Calculated properties

When InScN₂ in R-3m, rhombohedral is calculated with vdW-DF2, the bulk modulus B is 145 GPa.
When SnAuLi₂ in F-43m, cubic is calculated with DFT (PBEsol), the bulk modulus B is 66 GPa.
We ran DFT (PBEsol) on CuAu-ordered Ga₂PAs in P-4m2, tetragonal (+2.25% (001) biaxial strain) and found that its bulk modulus B is 69 GPa.
When AlIn₂N₃ in I-4m2, tetragonal is calculated with DFT (PBEsol), the bulk modulus B is 156 GPa.